According to DFT-HSE06, an interstitial O atom near the interface of an Al2O3 layer on Ge(001) (1.5 Å into the Ge from interface 2, the lower (001) face of Ge against Al2O3, bonded to 2 Ge at charge 0, bonded to 1 Al + 2 Ge at charge -2, Fermi level at the VBM of Ge, against O2 molecules) (remark: one site in one model; not converged with the cell's size; not checked against measurements) has a formation energy for a defect charge of 0 of -2.29 eV and a formation energy for a defect charge of -1 of -1.05 eV.
At the DFT-r2SCAN level, an interstitial H atom near the interface of a GeO2 layer on Ge(111) (2.9 Å deep on the Ge side of interface 1, 1 Ge bonds for q = +1, 1 Ge bonds for q = -1, E_F = E_VBM(Ge), μ from H2 molecules) (remark: one site in one model; not checked against measurements) shows a formation energy for a defect charge of 0 of 1.17 eV and a formation energy for a defect charge of -1 of 1.31 eV.